Simulation summary

AMSET without the carriers' screening of phonons (r2SCAN's bands fitted to HSE06's, with spin-orbit coupling) gives LiAlTe2 (I-42d) a relative contribution of polar optical phonons to electron scattering in the pure crystal at 600 K of 95 %, an AMSET peak σS² along the most favourable axis divided by σS² along the least favourable axis at equal n-type doping and 600 K of 1.2, a maximum n-type power factor along the best axis at 600 K (AMSET) of 16.8 μW/(cm K²), an electrical conductivity at an electron concentration of 10¹⁹ cm⁻³ and 600 K (AMSET) of 37 S/cm and an electron mobility at n = 10¹⁹ cm⁻³ and 600 K (AMSET) of 23 cm²/Vs.
AMSET without the carriers' screening of phonons (r2SCAN's bands fitted to HSE06's, with spin-orbit coupling) predicts that Bi2AlSe4Br (C2/m) has a relative contribution of polar optical phonons to electron scattering in the pure crystal at 600 K of 97 %, an AMSET peak σS² along the most favourable axis divided by σS² along the least favourable axis at equal n-type doping and 600 K of 4.9, a maximum n-type power factor along the best axis at 600 K (AMSET) of 13.5 μW/(cm K²), an electrical conductivity at an electron concentration of 10¹⁹ cm⁻³ and 600 K (AMSET) of 18 S/cm and an electron mobility at n = 10¹⁹ cm⁻³ and 600 K (AMSET) of 11 cm²/Vs.
AMSET without the carriers' screening of phonons (r2SCAN's bands fitted to HSE06's, with spin-orbit coupling) predicts that Ca6Sn2NF (Fm-3m) has a relative contribution of polar optical phonons to electron scattering in the pure crystal at 600 K of 98 %, an AMSET peak σS² along the most favourable axis divided by σS² along the least favourable axis at equal n-type doping and 600 K of 1.0, a maximum n-type power factor along the best axis at 600 K (AMSET) of 14.5 μW/(cm K²), an electrical conductivity at an electron concentration of 10¹⁹ cm⁻³ and 600 K (AMSET) of 168 S/cm and an electron mobility at n = 10¹⁹ cm⁻³ and 600 K (AMSET) of 105 cm²/Vs.
AMSET without the carriers' screening of phonons (r2SCAN's bands fitted to HSE06's, with spin-orbit coupling) gives α′-Ga2S3 (Cc) a relative contribution of polar optical phonons to electron scattering in the pure crystal at 600 K of 96 %, an AMSET peak σS² along the most favourable axis divided by σS² along the least favourable axis at equal n-type doping and 600 K of 1.9, a maximum n-type power factor along the best axis at 600 K (AMSET) of 4.1 μW/(cm K²), an electrical conductivity at an electron concentration of 10¹⁹ cm⁻³ and 600 K (AMSET) of 48 S/cm and an electron mobility at n = 10¹⁹ cm⁻³ and 600 K (AMSET) of 30 cm²/Vs.
AMSET without the carriers' screening of phonons (r2SCAN's bands fitted to HSE06's, with spin-orbit coupling) gives Ag2MgGeO4 (I-4) a relative contribution of polar optical phonons to electron scattering in the pure crystal at 600 K of 94 %, an AMSET peak σS² along the most favourable axis divided by σS² along the least favourable axis at equal n-type doping and 600 K of 1.1, a maximum n-type power factor along the best axis at 600 K (AMSET) of 2.2 μW/(cm K²), an electrical conductivity at an electron concentration of 10¹⁹ cm⁻³ and 600 K (AMSET) of 25 S/cm and an electron mobility at n = 10¹⁹ cm⁻³ and 600 K (AMSET) of 16 cm²/Vs.
AMSET without the carriers' screening of phonons (r2SCAN's bands fitted to HSE06's, with spin-orbit coupling) gives BaCu2O2 (I4_1/amd) a relative contribution of polar optical phonons to electron scattering in the pure crystal at 600 K of 99 %, an AMSET peak σS² along the most favourable axis divided by σS² along the least favourable axis at equal n-type doping and 600 K of 2.6, a maximum n-type power factor along the best axis at 600 K (AMSET) of 3.2 μW/(cm K²), an electrical conductivity at an electron concentration of 10¹⁹ cm⁻³ and 600 K (AMSET) of 19 S/cm and an electron mobility at n = 10¹⁹ cm⁻³ and 600 K (AMSET) of 12 cm²/Vs.
AMSET without the carriers' screening of phonons (r2SCAN's bands fitted to HSE06's, with spin-orbit coupling) gives AlSe (P6_3/mmc) a relative contribution of polar optical phonons to electron scattering in the pure crystal at 600 K of 88 %, an AMSET peak σS² along the most favourable axis divided by σS² along the least favourable axis at equal n-type doping and 600 K of 1.2, a maximum n-type power factor along the best axis at 600 K (AMSET) of 22.5 μW/(cm K²), an electrical conductivity at an electron concentration of 10¹⁹ cm⁻³ and 600 K (AMSET) of 52 S/cm and an electron mobility at n = 10¹⁹ cm⁻³ and 600 K (AMSET) of 33 cm²/Vs.
AMSET without the carriers' screening of phonons (r2SCAN's bands fitted to HSE06's, with spin-orbit coupling) gives SrBi2Te4 (R-3m) a relative contribution of polar optical phonons to electron scattering in the pure crystal at 600 K of 96 %, an AMSET peak σS² along the most favourable axis divided by σS² along the least favourable axis at equal n-type doping and 600 K of 27.9, a maximum n-type power factor along the best axis at 600 K (AMSET) of 4.7 μW/(cm K²), an electrical conductivity at an electron concentration of 10¹⁹ cm⁻³ and 600 K (AMSET) of 58 S/cm and an electron mobility at n = 10¹⁹ cm⁻³ and 600 K (AMSET) of 36 cm²/Vs.
AMSET without the carriers' screening of phonons (r2SCAN's bands fitted to HSE06's, with spin-orbit coupling) gives MgCdSn2P4 (I-4) a relative contribution of polar optical phonons to electron scattering in the pure crystal at 600 K of 95 %, an AMSET peak σS² along the most favourable axis divided by σS² along the least favourable axis at equal n-type doping and 600 K of 1.3, a maximum n-type power factor along the best axis at 600 K (AMSET) of 8.7 μW/(cm K²), an electrical conductivity at an electron concentration of 10¹⁹ cm⁻³ and 600 K (AMSET) of 354 S/cm and an electron mobility at n = 10¹⁹ cm⁻³ and 600 K (AMSET) of 221 cm²/Vs.
AMSET without the carriers' screening of phonons (r2SCAN's bands fitted to HSE06's, with spin-orbit coupling) predicts that Ga4GeSb2Se (I-4) (temperature: 600, bands: hse06, carriers: electrons, doping: 19) has a relative contribution of polar optical phonons to electron scattering in the pure crystal at 600 K of 84 %, a polar optical phonon scattering rate of electrons in the pure crystal at 600 K of 15.8 per ps, an electrical conductivity at an electron concentration of 10¹⁹ cm⁻³ and 600 K (AMSET) of 626 S/cm and an n-type Seebeck coefficient S (10¹⁹ cm⁻³, 600 K, AMSET) of -225 μV K⁻¹.
AMSET without the carriers' screening of phonons (r2SCAN's bands fitted to HSE06's, with spin-orbit coupling) gives SbS2 (C2/m) a relative contribution of polar optical phonons to electron scattering in the pure crystal at 600 K of 95 %, an AMSET peak σS² along the most favourable axis divided by σS² along the least favourable axis at equal n-type doping and 600 K of 16.3, a maximum n-type power factor along the best axis at 600 K (AMSET) of 15.4 μW/(cm K²), an electrical conductivity at an electron concentration of 10¹⁹ cm⁻³ and 600 K (AMSET) of 19 S/cm and an electron mobility at n = 10¹⁹ cm⁻³ and 600 K (AMSET) of 12 cm²/Vs.
r²SCAN gives InAlSb2 (P-4m2) (temperature: 600, carriers: electrons, doping: 19) a relative contribution of polar optical phonons to electron scattering in the pure crystal at 600 K of 75 %, a polar optical phonon scattering rate of electrons in the pure crystal at 600 K of 18.8 per ps, an electrical conductivity at an electron concentration of 10¹⁹ cm⁻³ and 600 K (AMSET) of 376 S/cm, a deformation potential constant E1 for electrons of 7.0 eV and a clamped-ion permittivity ε∞ used for AMSET transport calculations of 12.0.
AMSET without the carriers' screening of phonons (r2SCAN's bands fitted to HSE06's, with spin-orbit coupling) gives Cu2GaAlSe4 (I-4) a relative contribution of polar optical phonons to electron scattering in the pure crystal at 600 K of 93 %, an AMSET peak σS² along the most favourable axis divided by σS² along the least favourable axis at equal n-type doping and 600 K of 1.1, a maximum n-type power factor along the best axis at 600 K (AMSET) of 7.4 μW/(cm K²), an electrical conductivity at an electron concentration of 10¹⁹ cm⁻³ and 600 K (AMSET) of 267 S/cm and an electron mobility at n = 10¹⁹ cm⁻³ and 600 K (AMSET) of 167 cm²/Vs.
AMSET without the carriers' screening of phonons (r2SCAN's bands fitted to HSE06's, with spin-orbit coupling) predicts that CsBi5S8 (C2/m) has a relative contribution of polar optical phonons to electron scattering in the pure crystal at 600 K of 92 %, an AMSET peak σS² along the most favourable axis divided by σS² along the least favourable axis at equal n-type doping and 600 K of 11.6, a maximum n-type power factor along the best axis at 600 K (AMSET) of 9.7 μW/(cm K²), an electrical conductivity at an electron concentration of 10¹⁹ cm⁻³ and 600 K (AMSET) of 21 S/cm and an electron mobility at n = 10¹⁹ cm⁻³ and 600 K (AMSET) of 13 cm²/Vs.
AMSET without the carriers' screening of phonons (r2SCAN's bands fitted to HSE06's, with spin-orbit coupling) gives HgZn2Se3 (Cc) a relative contribution of polar optical phonons to electron scattering in the pure crystal at 600 K of 97 %, an AMSET peak σS² along the most favourable axis divided by σS² along the least favourable axis at equal n-type doping and 600 K of 1.0, a maximum n-type power factor along the best axis at 600 K (AMSET) of 3.7 μW/(cm K²), an electrical conductivity at an electron concentration of 10¹⁹ cm⁻³ and 600 K (AMSET) of 210 S/cm and an electron mobility at n = 10¹⁹ cm⁻³ and 600 K (AMSET) of 131 cm²/Vs.
AMSET without the carriers' screening of phonons (r2SCAN's bands fitted to HSE06's, with spin-orbit coupling) predicts that MgCN2 (R-3m) has a relative contribution of polar optical phonons to electron scattering in the pure crystal at 600 K of 90 %, an AMSET peak σS² along the most favourable axis divided by σS² along the least favourable axis at equal n-type doping and 600 K of 1.6, a maximum n-type power factor along the best axis at 600 K (AMSET) of 7.0 μW/(cm K²), an electrical conductivity at an electron concentration of 10¹⁹ cm⁻³ and 600 K (AMSET) of 6 S/cm and an electron mobility at n = 10¹⁹ cm⁻³ and 600 K (AMSET) of 4 cm²/Vs.